Computed values

With r²SCAN, we obtain for an arsenic vacancy adjacent to a tellurium-for-arsenic substitution in GaAs (spin-polarized, total moment 0 μB at charge state +2 and 1 μB at charge state +1) (remark: one charge is never the lowest (negative U); one vibration describes it poorly; such barriers missed their lab check, and real ones can be far lower) a Marcus barrier for conduction-band electron capture by the +2 charge state of 0.01 eV, a classical hole capture barrier at charge +1 from the configuration coordinate diagram of 0.00 eV and a Marcus barrier for hole capture in charge state +1 of 0.00 eV.